| Crystal | Case | Method | Remark | Fragmentation energy at 0 K [eV] |
|---|---|---|---|---|
| the gas-phase dissociation BMe2(SiMe3)⁺ → BMe2 + SiMe3⁺ | - | ωB97M-V//ωB97X-D3(BJ) | not checked against measurements | 1.83 |
| gas-phase dissociation Fe(CO)4(NCMe)⁻ (in loosely held pieces) → Fe(CO)3(NCMe)⁻ (rearranged) + CO | NCMe: acetonitrile | ωB97M-V//ωB97X-D3(BJ) | not checked against measurements; the double hybrid and the other functionals disagree; the ion may have a lower form | 1.01 |
| gas-phase dissociation NbCl5(py)⁺ → NbCl4(py)⁺ + Cl | py: pyridine | ωB97M-V//ωB97X-D3(BJ) | not checked against measurements | 0.63 |
| gas-phase dissociation YH(NEtMe)2⁻ → Y(NEtMe)2⁻ + H | - | ωB97M-V//ωB97X-D3(BJ) | not checked against measurements | 2.81 |
| gas-phase dissociation Mo(CO)5(SMe2)⁺ → Mo(CO)4(SMe2) + CO⁺ | - | ωB97M-V//ωB97X-D3(BJ) | not checked against measurements; far from the other functionals | 8.56 |
| the gas-phase dissociation MnCp(CO)2(OH2)⁺ → MnCp(CO)(OH2)⁺ + CO | - | ωB97M-V//ωB97X-D3(BJ) | not checked against measurements; the double hybrid and the other functionals disagree | 0.49 |
| gas-phase dissociation Te(NHMe)(NEtMe)⁺ → Te(NHMe) + NEtMe⁺ (rearranged) | - | ωB97M-V//ωB97X-D3(BJ) | not checked against measurements; the ion is at best metastable | -0.14 |
| dissociation of Cr(CO)4(PH3)⁺ into Cr(CO)4 and PH3⁺ in the gas phase | - | ωB97M-V//ωB97X-D3(BJ) | not checked against measurements; far from the other functionals; the double hybrid and the other functionals disagree; a ground state's spin is unsure | 4.39 |